Computed values

Q: What does rev-vdW-DF2 give for TaC in P3m1?
A: The density of electronic states g(E) within roughly 0.4 eV on either side of the Fermi level is 0.418 states/eV per atom.

Q: What does LAK give for Co in Fm-3m (remark: doubtful)?
A: The density of electronic states g(E) within roughly 0.4 eV on either side of the Fermi level is 1.895 states/eV per atom.

Q: What does r2SCAN give for the hafnium titanium nitride HfTiN in Pm?
A: The density of electronic states g(E) within roughly 0.4 eV on either side of the Fermi level is 0.438 states/eV per atom.

Task: estimate the PW91 result for antiperovskite Mn3GaC (spins ferromagnetic).
Answer: density of electronic states g(E) within roughly 0.4 eV on either side of the Fermi level 0.930 states/eV per atom, spin polarization near EF -36.84 % and maximum local spin moment 2.133 Bohr magnetons
In the lab, Mn3GaC (cubic perovskite type, Pm-3m) shows an ordered moment of 1.8 μB (for Mn, 4.2 K, antiferromagnetic state, neutron diffraction).

Q: What does PBEsol give for Sr5Si3 in I4/mcm (remark: doubtful)?
A: The density of electronic states g(E) within roughly 0.4 eV on either side of the Fermi level is 0.486 states/eV per atom.

Task: estimate the SCAN result for ordered Hf0.25Zr0.25Ti0.5Si2 in Amm2 (-1% biaxial strain in the (001) plane).
Answer: density of electronic states g(E) within roughly 0.4 eV on either side of the Fermi level 0.239 states/eV per atom

Q: What does AM05 give for beta-MnAu (+3% biaxial strain in the (111) plane)?
A: The density of electronic states g(E) within roughly 0.4 eV on either side of the Fermi level is 0.587 states/eV per atom.

Task: estimate the r2SCAN result for NbSn2 intermetallic in Fddd.
Answer: density of electronic states g(E) within roughly 0.4 eV on either side of the Fermi level 0.481 states/eV per atom

Task: estimate the r²SCAN+D3(BJ) result for WMoP2I2 in Pmc21 (+2% uniaxial strain along [001]).
Answer: density of electronic states g(E) within roughly 0.4 eV on either side of the Fermi level 0.554 states/eV per atom, strain energy Es 3.402 meV per atom and uniaxial stress (tension positive) 2.629 GPa

Task: estimate the r2SCAN result for ordered Hf0.5Ti0.5Sb0.5P0.5 in P63mc.
Answer: density of electronic states g(E) within roughly 0.4 eV on either side of the Fermi level 0.343 states/eV per atom

Q: What does r²SCAN+D3(BJ) give for ReSeS in P-3m1?
A: The density of electronic states g(E) within roughly 0.4 eV on either side of the Fermi level is 0.820 states/eV per atom.

Q: What does PW91 give for the cesium tungsten nitride CsW2N6 in Fd-3m?
A: The density of electronic states g(E) within roughly 0.4 eV on either side of the Fermi level is 1.008 states/eV per atom.

Q: What does r2SCAN give for TiPd6Ge3Si3 in P3m1 (remark: not the ground state)?
A: The density of electronic states g(E) within roughly 0.4 eV on either side of the Fermi level is 0.458 states/eV per atom, the spin polarization near EF is 15.36 % and the maximum local spin moment is 0.868 Bohr magnetons.

Q: What does r2SCAN give for TaMoCN in P-6?
A: The density of electronic states g(E) within roughly 0.4 eV on either side of the Fermi level is 0.171 states/eV per atom.

Task: estimate the PBE result for Y3Pt2Ga9 in Immm (-0.5% biaxial strain in the (100) plane).
Answer: density of electronic states g(E) within roughly 0.4 eV on either side of the Fermi level 0.333 states/eV per atom, strain energy Es 0.601 meV per atom and average in-plane stress (tensile positive) -0.850 GPa

Q: What does r2SCAN give for hexagonal Mg2Ni (at 5 GPa)?
A: The density of electronic states g(E) within roughly 0.4 eV on either side of the Fermi level is 0.445 states/eV per atom.

Task: estimate the PBE result for ordered HfTa0.5Nb0.5C2 in Imma (Imma order with 46% unlike pairs).
Answer: density of electronic states g(E) within roughly 0.4 eV on either side of the Fermi level 0.290 states/eV per atom and energy relative to the ordered P2/m structure -0.082 meV per atom

Q: What does PBEsol give for BaHfNi4Al6 intermetallic in P6/mmm (-1% uniaxial strain along [1-100])?
A: The density of electronic states g(E) within roughly 0.4 eV on either side of the Fermi level is 0.578 states/eV per atom, the strain energy Es is 0.217 meV per atom and the uniaxial stress (tension positive) is -1.073 GPa.

Q: What does PBEsol give for TaNbC in P3m1?
A: The density of electronic states g(E) within roughly 0.4 eV on either side of the Fermi level is 0.385 states/eV per atom.

Task: estimate the r2SCAN result for TiNbN2 in P2/m.
Answer: density of electronic states g(E) within roughly 0.4 eV on either side of the Fermi level 0.420 states/eV per atom

Task: estimate the PBE result for cubic perovskite RbCuF3.
Answer: density of electronic states g(E) within roughly 0.4 eV on either side of the Fermi level 0.370 states/eV per atom

Task: estimate the PBEsol result for a 2D sheet of copper oxide CuO.
Answer: density of electronic states g(E) within roughly 0.4 eV on either side of the Fermi level 0.455 states/eV per atom

Task: estimate the WC result for RbAg4In6 in P-6m2 (at 8 GPa).
Answer: density of electronic states g(E) within roughly 0.4 eV on either side of the Fermi level 0.297 states/eV per atom

Q: What does LDA give for ordered Hf0.375Zr0.625N in P-6m2 (P-6m2 order with 12% unlike pairs)?
A: The density of electronic states g(E) within roughly 0.4 eV on either side of the Fermi level is 0.252 states/eV per atom and the relative energy vs. the P-6m2 ordering with 38% heteroatomic pairs is 1.107 meV per atom.